{"compound": "Cd2Zn3Te5", "space_group": "I-4m2, #119", "system": "I_Te center (site 2 of 3), 20% I", "method": "PBEsol", "lattice parameter a [Å]": 4.408, "unit cell dimension c [Å]": 33.09, "doped-site bond distance d_avg, averaged over the 4 nearest neighbours [Å]": 2.984, "atomic volume change ΔΩ/Ω_0 [%]": 5.949}
{"compound": "WSiGe", "space_group": "Pmmn", "system": "Zr substituting for W (next to 4 Ge and 6 Si), 25% Zr", "method": "r2SCAN", "lattice parameter a [Å]": 3.302, "lattice parameter b [Å]": 8.191, "unit cell dimension c [Å]": 6.638, "doped-site bond distance d_avg, averaged over the 10 nearest neighbours [Å]": 2.760, "atomic volume change ΔΩ/Ω_0 [%]": 5.029}
{"compound": "titania-B", "system": "N_O center (site 3 of 4), 12.5% N", "method": "PBE", "lattice parameter a [Å]": 12.29, "lattice parameter b [Å]": 3.744, "unit cell dimension c [Å]": 6.723, "doped-site bond distance d_avg, averaged over the 2 nearest neighbours [Å]": 1.888, "atomic volume change ΔΩ/Ω_0 [%]": 1.720}
{"compound": "PbO-type iron monotelluride", "method": "PBE+D3(BJ)", "lattice parameter a [Å]": 3.609, "unit cell dimension c [Å]": 6.260, "ρ_calc [g/cm3]": 7.472, "mean nearest-neighbor separation [Å]": 2.560, "average spacing between adjacent layers [Å]": 6.260, "measured": "a = 3.825, c = 6.291 Å (PbO structure), density = 6.8 g/cm³"}
{"compound": "cubic CaTiO3", "space_group": "Pm-3m", "method": "PBEsol", "lattice parameter a [Å]": 3.841, "ρ_calc [g/cm3]": 3.983, "mean nearest-neighbor separation [Å]": 2.080, "average distance from Ca to its 12 nearest neighbors [Å]": 2.716, "measured": "a = 3.81 Å (E2_1 (perovskite type), listed as cubic, diffraction); CaTiO3 (Pnma): density = 4.1 g/cm³ (293 K)"}
{"compound": "Ga2MoO6", "space_group": "P42/mnm, #136", "system": "Si_Ga center, 1 in 8", "method": "PBE", "lattice parameter a [Å]": 4.597, "unit cell dimension c [Å]": 8.936, "doped-site bond distance d_avg, averaged over the 6 nearest neighbours [Å]": 1.835, "atomic volume change ΔΩ/Ω_0 [%]": -2.037}
{"compound": "Mo2GaC MAX phase", "system": "N_C center, 12.5% N", "method": "PBEsol", "lattice parameter a [Å]": 3.026, "unit cell dimension c [Å]": 13.09, "doped-site bond distance d_avg, averaged over the 6 nearest neighbours [Å]": 2.095, "atomic volume change ΔΩ/Ω_0 [%]": -0.155}
{"compound": "WMoN2", "space_group": "Pmm2", "system": "Zr substituting for W, 1 in 8", "method": "PBE", "lattice parameter a [Å]": 2.883, "lattice parameter b [Å]": 2.880, "unit cell dimension c [Å]": 4.999, "doped-site bond distance d_avg, averaged over the 6 nearest neighbours [Å]": 2.248, "atomic volume change ΔΩ/Ω_0 [%]": 1.027}
{"compound": "Mg (magnesium metal)", "system": "slab model of the (10-11) surface, about 11 Å thick", "method": "PBE", "lattice parameter a [Å]": 3.184, "lattice parameter b [Å]": 15.77, "mean nearest-neighbor separation [Å]": 3.141, "z_max − z_min of the atomic positions [Å]": 9.175}
{"compound": "Hf2ZrTi4N7", "space_group": "I4mm, #107", "system": "Cl_N center (site 5 of 7), 7.14% Cl", "method": "PBEsol", "lattice parameter a [Å]": 3.074, "unit cell dimension c [Å]": 32.52, "doped-site bond distance d_avg, averaged over the 6 nearest neighbours [Å]": 2.515, "atomic volume change ΔΩ/Ω_0 [%]": 5.744}
{"compound": "CsCl-type nickel monoaluminide", "system": "Ga_Al center, 1 in 16", "method": "PBEsol", "lattice parameter a [Å]": 2.863, "doped-site bond distance d_avg, averaged over the 8 nearest neighbours [Å]": 2.481, "atomic volume change ΔΩ/Ω_0 [%]": 0.072}
{"compound": "CaLa2S4 (calcium lanthanum sulfide)", "space_group": "I-42d, #122", "system": "P_S center, 1 in 16", "method": "r2SCAN", "lattice parameter a [Å]": 8.669, "unit cell dimension c [Å]": 8.807, "doped-site bond distance d_avg, averaged over the 9 nearest neighbours [Å]": 3.122, "atomic volume change ΔΩ/Ω_0 [%]": 0.277}
{"compound": "Ta2NbIr", "space_group": "Fm-3m, #225", "system": "Hf_Nb center, 1 in 8", "method": "r2SCAN", "lattice parameter a [Å]": 6.447, "doped-site bond distance d_avg, averaged over the 8 nearest neighbours [Å]": 2.819, "atomic volume change ΔΩ/Ω_0 [%]": 0.357}
{"compound": "InGaSeTe", "space_group": "P3m1", "system": "P substituting for Te (next to 3 In), 25% P", "method": "PBE+D3(BJ)", "lattice parameter a [Å]": 4.018, "unit cell dimension c [Å]": 16.38, "doped-site bond distance d_avg, averaged over the 3 nearest neighbours [Å]": 2.507, "atomic volume change ΔΩ/Ω_0 [%]": -3.692}
{"compound": "In2TeSe", "space_group": "Cm, #8", "method": "PBE+D3(BJ)", "lattice parameter a [Å]": 21.68, "lattice parameter b [Å]": 4.185, "unit cell dimension c [Å]": 8.871, "ρ_calc [g/cm3]": 5.593, "mean nearest-neighbor separation [Å]": 2.729, "conventional-cell β [deg]": 105.1}
{"compound": "SrPbHfTiO6", "space_group": "I-4", "system": "V substituting for Ti, 1 in 4", "method": "PBEsol", "lattice parameter a [Å]": 5.608, "unit cell dimension c [Å]": 8.061, "doped-site bond distance d_avg, averaged over the 6 nearest neighbours [Å]": 1.930, "atomic volume change ΔΩ/Ω_0 [%]": -0.561}